Formula & System & Functional & Remark & ε(+1/0) − E$_{VBM}$, a-SiO$_2$ [eV] & (+1/0) charge transition level below the CBM of amorphous SiO$_2$ [eV] \\
\hline
vacancy on an O site near the interface of SiO$_2$ with polar-face 4H-SiC (structure model 3) & in a-SiO$_2$ 2.7 Å from interface 1, the Si-face 4H-SiC(0001)/a-SiO$_2$ interface, site bound to 2 Si & HSE06 & one site in one model; a metastable level; this method missed its lab check & 2.67 & 4.80 \\